DFT results

1. bilayer of WSSe (Se-W-S from the bottom) on MoSSe (Se-Mo-S from the bottom) in AbA BcB stacking, sites lettered from the bottom, anions in capitals, strained to a common lattice: HSE06 on r2SCAN+rVV10 geometries (remark: not checked against measurements) E_VBM(Γ) − E_vac (top side) -6.152 eV, wavefunction weight on layer 1 from the bottom at the valence band edge Ev 12 %, wavefunction weight on layer 2 from the bottom at the valence band edge Ev 88 %, E_CBM at K w.r.t. the vacuum above the top surface -5.123 eV, layer 1 contribution to the CBM (layers counted from the bottom) 100 %, layer 2 contribution to the CBM (layers counted from the bottom) 0.00 %
2. thermal ALD of Ir on Ir(111) from Ir(acac)3, then O2, then H2, doses: 10 Pa for 2 s then 100 Pa for 10 s then 100 Pa for 10 s, with 5 s purges, acac: acetylacetonate: a mean-field microkinetic model on r2SCAN+rVV10//rev-vdW-DF2 (worse than guessing on published processes) (remark: this model missed its lab check; the model has no sink for the precursor's carbon, so any that stays limits growth; no sign that the precursor is stable) ALD window upper limit (scan range 50–400 °C) 400 °C
3. electron ionization of gaseous TeH(SH) with neutral loss of TeH to leave SH⁺ and 2 free electrons: PBE0-D3(BJ)//ωB97X-D3(BJ) (remark: not checked against measurements) Eth (thermochemical, 0 K) 12.52 eV
4. wurtzite Al0.75Sc0.25N containing 8.33 at.% boron relative to total cations, (0001) film at +2% biaxial strain, one quasi-random Al32Sc12B4N48 cell, uniform polarization reversal through the layered hexagonal structure: r2SCAN+rVV10 (remark: not checked against measurements) ferroelectric switching barrier 141.7 meV per formula unit, end-point energy difference of the switching path (final minus initial) at fixed dopant arrangement 8.3 meV per formula unit
5. C1 (fluorite) CoSi2(111) with Si termination and H coverage of 8.2 × 10¹⁴ atoms cm⁻² (randomly deposited, annealed), mean of 2 samples, cut with its top layer 0.77 Å above the next (Co) layer, 147 Å² surface cell: PBEsol + Boltzmann transport (remark: the same calculation in r2SCAN missed its lab check on pure metals) degree of diffuse electron scattering, 1 - p (0 when purely specular) 0.580, (ρ − ρ_bulk)·d per surface of a thick film 10.77 μΩ cm nm
6. wurtzite GaN [P63mc], Al on Ga's site next to interstitial N, charge 0, spin 1/2, about C1 symmetry: DD-PBE0 on HSE06 geometries total spin-up minus spin-down population of the Al atoms 0.01 electrons, total spin-up minus spin-down population of the Ga atoms 0.06 electrons, total spin-up minus spin-down population of the N atoms 0.93 electrons
7. amorphous InGaZnO4 of low density (5.53 g/cm³), O atom (bonded to 3 In and 1 Zn; 3.24 Å from the defect) at interstitial H (charge -1; as a hydroxyl; nearest metals Zn at 2.4 Å, Zn at 2.5 Å, Zn at 2.7 Å, In at 3.2 Å and Ga at 3.3 Å): r2SCAN (remark: such values missed their lab check; a learned potential made the glass; it may ionize in a larger cell; metals trap two of the electrons, and in HSE06 such forms are almost never as stable as charge +1; includes a lasting rearrangement of the glass) ¹⁷O NMR quadrupolar coupling parameter C_Q -2.60 MHz, ηQ 0.30
8. Mo(CH2CHCH2)2 adsorbed on Mo(110): rev-vdW-DF2 (remark: this method missed its lab check) formation energy w.r.t. Mo(s) + CH4(g) + H2(g) 3.16 eV
9. In-Ga-O in the amorphous phase (In:Ga at. ratio 3:1), Ga atom (with a share of the trapped electrons; neighbours O at 1.87, 1.87 and 1.90 Å; nearest metal Ga at 2.58 Å; 1.6 Å from the defect) at an O vacancy (charge 0; the missing O was bonded to 1 In and 2 Ga; nearest metals Ga at 1.6 Å, Ga at 1.9 Å, In at 2.0 Å, Ga at 3.2 Å and In at 3.2 Å): r2SCAN (remark: not checked against measurements; a learned potential made the glass; with the core hole its sign may differ) Ga 1s binding energy shift in the initial-state approximation, relative to the Ga mean in the pristine film 0.30 eV, initial-state ΔBE(Ga 1s) vs. the same atom without the defect 0.29 eV
10. 4H-SiC [P63mc], Ta on C's site, on the 2a site with 4 Si neighbours at a mean 1.89 Å: HSE06 (remark: spin-orbit coupling matters here, and is left out; less sure for a partly filled d or f shell; the host's gap may be too narrow) (0/−) charge transition level above the VBM 2.77 eV, (0/−) charge transition level below the CBM 0.37 eV
11. monoclinic gallia, vacancy on the oxygen sublattice (V(O)), on the O site with 3 Ga neighbours at a mean 1.91 Å, net spin 0 μB at charge +2 and 1 μB at charge +1, in a metastable form at charge +2: HSE06 (remark: one charge is never the lowest (negative U); one vibration describes it poorly; the host also self-traps holes; from an extrapolated curve; such barriers missed their lab check, and real ones can be far lower) Marcus barrier for valence-band hole capture by the +1 charge state 0.14 eV
12. α-trisilicon tetranitride, substitutional hydrogen on the nitrogen site (H(N)), on the 2a site with 3 Si neighbours at a mean 1.73 Å: r2SCAN with HSE06 band edges (remark: a further charge may be stable) highest stable charge state 2 e
13. a-SiO2 (4.1 OH/nm²), reaction O-H* + MoO2Br2 → O-MoO2Br* + HBr at a full inhibitor layer of bis(dimethylamino)dimethylsilane (bound by SiMe2(NMe2)2 + H* → SiC4H12N* + C2H7N; 2.1 per nm²), 1.45 nm² cell, gas at 10 Pa: transition-state theory on rev-vdW-DF2//r2SCAN+rVV10 (remark: not checked against measurements; an unconfirmed saddle; one patch of a glass that a learned potential made; the slab has a lower form; with estimated vibrations) Arrhenius activation energy Ea with the adsorbed state as initial state, T = 400 °C 0.92 eV, base-10 logarithm of the unimolecular rate constant from the adsorbed state in s⁻¹ at 400 °C 6.3, log10(k_−1/s⁻¹) for the reverse step at 400 °C 10.7, log10 of the reaction probability per surface collision at 400 °C -6.7
14. oxygen interstitial (O_i) in a-In-Ga-Zn-O with In:Ga:Zn = 10:1:1, at a site where it rests at charge 0 as a peroxide ion, with O bonded to In at 2.09 Å, In at 2.24 Å, and O bonded to Zn at 2.06 Å, In at 2.14 Å: HISS (remark: a learned potential made the glass; not checked against measurements, and a related check on crystals missed; a single hole may be bound too weakly; one site in one model; a lower form of another sort isn't counted) (0/−) charge transition level below the CBM 0.59 eV, (−/2−) charge transition level below the CBM 1.81 eV, (0/−) charge transition level above the VBM 2.46 eV, (−/2−) charge transition level above the VBM 1.25 eV
15. hydroxylated monoclinic HfO2(-111), with 2.3 terminal OH and 2.3 bridging OH per nm², recoil ejection of OH from the surface, kick along the outward normal to the group OH as a whole, which has 1 O-Hf bond to the surface and whose O lies 0.57 Å below the highest atom, 1.31 nm² cell at 0 K: r2SCAN molecular dynamics (remark: not checked against measurements) estimated asymptotic outward kinetic energy of OH for an initial recoil energy of 6.542 eV 0.13 eV, estimated asymptotic outward kinetic energy of OH for an initial recoil energy of 6.903 eV 0.50 eV, estimated asymptotic outward kinetic energy of OH for an initial recoil energy of 8.644 eV 2.18 eV
16. m-ZrO2 (-111) slab in vacuum (P21/c, 5 cation layers), with 2 × (O replaced by NH) on each face per 44 Å² cell: r2SCAN+rVV10 (remark: not checked against measurements) average bond length d_avg of surface N coordinated to 4 metal atoms 2.15 Å, mean QTAIM charge of surface N with 4 nearest-neighbour cations -1.69 e, average M–NH2 bond length for surface NH2 coordinated to 2 cations 2.29 Å, mean net Bader charge of NH2 bridging 2 cations at the surface -0.62 e, average bond length d_avg of surface O coordinated to 3 metal atoms 2.16 Å, mean QTAIM charge of surface O with 3 nearest-neighbour cations -1.34 e
17. gas-phase dissociative ionization e⁻ + Cu(OiPr) → Cu⁺ + OiPr + 2 e⁻: B2GP-PLYP-D3(BJ)//ωB97X-D3(BJ) (remark: not checked against measurements) Eth (thermochemical, 0 K) 10.52 eV
18. fluorite calcium difluoride, substitutional lithium on the calcium site (Li(Ca)): r2SCAN with HSE06 band edges (remark: this method missed its lab check) lowest thermodynamically stable charge state -1 e
19. Al(Me-amd)I* → AlI* + Me-amd* on the Al/Sc-terminated Al3Sc(111) surface, Me-amd: N,N'-dimethylacetamidinate: RPBE//rev-vdW-DF2 (remark: this method puts whole depositions too far uphill) energy of reaction with all species adsorbed separately 0.64 eV
20. gas-phase dissociation GaMe2(OtBu) → GaMe2 + OtBu: B2GP-PLYP-D3(BJ)//ωB97X-D3(BJ) (remark: not checked against measurements) bond dissociation energy (BDE) at 0 K 4.23 eV
21. gaseous Ni(OAc)2: ωB97M-V//PBE0-D3(BJ) (remark: a ground state's spin is unsure) triplet → BS singlet spin-state energy ΔE 2.0 kJ/mol
22. TiN(111) terminated by a full O overlayer where the next N plane would sit, with one H per three O, reaction O-H* + SiMe2(NMe2)2 → O-SiMe2(NMe2)* + HNMe2 (SiMe2(NMe2)2 = bis(dimethylamino)dimethylsilane), 0.93 nm² cell: RPBE//r2SCAN+rVV10 (remark: r2SCAN+rVV10 missed its lab check on barriers; from a constrained structure, not a true saddle) ETS − EIS, with the adsorbed state as initial state (IS) 1.94 eV, transition-state energy relative to the separated reactants 2.15 eV
23. gas-phase dissociative ionization e⁻ + CNMe → CH2NC⁺ + H + 2 e⁻, parent molecule: methyl isocyanide: r2SCAN-D4//ωB97X-D3(BJ) Eth (thermochemical, 0 K) 13.41 eV
24. gaseous Ni(OMe)2, name: dimethoxonickel: r2SCAN-D4//ωB97X-D3(BJ) (remark: not checked against measurements) first vertical ionization energy 8.74 eV, vertical electron affinity (VEA) 0.98 eV, adiabatic electron affinity (AEA) 1.32 eV, negative-ion vertical detachment energy 1.64 eV
25. polar Pca2₁ phase of Hf0.5Zr0.5O2 with 6.25 cat.% Ti, (111) film at +3% biaxial strain, one quasi-random Hf15Zr15Ti2O64 cell, uniform polarization reversal with the polar and spacer layers swapping roles: r2SCAN+rVV10 (remark: not checked against measurements) end-point energy difference of the switching path (final minus initial) at fixed dopant arrangement 0.4 meV per formula unit, Ps along c (ΔP/2) 37.6 μC cm⁻², OOP spontaneous polarization 21.3 μC cm⁻²
26. magnesium monoxide (MgO), nitrogen-hydrogen pair (N(O)–H(i)), in its lowest form at each charge: r2SCAN (remark: not checked against measurements) (+/0) charge transition level above the VBM 0.18 eV, dε(+1/0)/dP, referenced to the VBM -7 meV/GPa, pressure coefficient of the (+1/0) transition level relative to the conduction band, as depth below the CBM 68 meV/GPa
27. clean W(110) surface, reaction SiH3(NSi2H6) → SiH2(NSi2H6)* + H* at a full inhibitor layer of (dimethylamino)trimethylsilane (bound by SiMe3(NMe2) → SiC5H14N* + ½ H2; 2.0 per nm²), 1.48 nm² cell, gas at 10 Pa: transition-state theory on optB88-vdW//r2SCAN+rVV10 (remark: not checked against measurements; the inhibitors move aside, over an unknown barrier; with estimated vibrations) log10(k_−1/s⁻¹) for the reverse step at 250 °C 10.0, log10 of the reaction probability per surface collision at 250 °C 0.0
28. GaAs (space group F-43m) doped with 8.1×10²⁰ cm⁻³ S occupying 3.7% of the As sublattice, periodic array of neutral dopants, at the undoped r2SCAN lattice: r2SCAN (remark: the same calculation in HSE06 missed its lab check) optical effective mass change with SOC relative to the value without SOC (undoped host, rigid bands, equal electron count) 0.0 %
29. Y2Zn17 [R-3m], r2SCAN structure: PBEsol ρ₀λ product along a (constant mean free path approximation) 19.8 ×10⁻¹⁶ Ω m², resistivity–mean free path product for transport along c, constant-λ approximation 18.8 ×10⁻¹⁶ Ω m², resistivity times electron mean free path (same λ for all states, from the directional mean of the conductivity) 19.5 ×10⁻¹⁶ Ω m²
30. a free-standing (010) film of 2 cation layers cut from brookite (Pbca) TiO2, indexed on a 9.2 × 5.4 × 5.1 Å cell, bare: LDA on r2SCAN+rVV10 geometries (remark: not checked against measurements; the film left that phase as it relaxed, and what it became depends on the search) surface excess energy per unit area relative to the parent crystal, averaged over both sides 0.988 J m⁻², absolute vacuum-level difference between the two surfaces 0.00 eV
31. the gas-phase reaction HfCl2(OiPr)2 → HfCl2(OiPr) + OiPr: a collision-limit estimate on r2SCAN-D4//PBE0-D3(BJ) (remark: not checked against measurements) log10 of the upper limit to the high-pressure-limit rate constant (s⁻¹) at 200 °C -34.6, log10 of the upper limit to the high-pressure-limit rate constant (s⁻¹) at 300 °C -25.1, log10 of the upper limit to the high-pressure-limit rate constant (s⁻¹) at 400 °C -18.4
32. wurtzite Al0.75Sc0.25N with Si on 18.8% of the cation sites and compensating vacancies on 6.25% of the cation sites, stress-free, one quasi-random Al24Sc12Si9N48 cell: r2SCAN longitudinal acoustic velocity along c (open circuit) 8.75 km/s